Computed values

* Fe11O16 (space group Cc): r²SCAN+U net moment 0.00 μB/atom
* PrTb2ScFe8Si4C4 (space group C2/c): r²SCAN (remark: 4f moments left out) net moment 0.00 μB/atom